Simulation summary

* W(CH3C(CH2)(CH3)N)((CH3)3CN) adsorbed on Si-terminated tetragonal WSi2(112): rev-vdW-DF2 shortest W–Si bond length between adsorbate and surface 2.56 angstrom, minimum W(ads)-W(surf) bond distance 3.24 angstrom, shortest C–Si bond length between adsorbate and surface 1.92 angstrom, shortest N–Si bond length between adsorbate and surface 1.80 angstrom, length of the longest C-C bond within the adsorbed species 1.56 angstrom, d_max(W-N) within the adsorbate 1.99 angstrom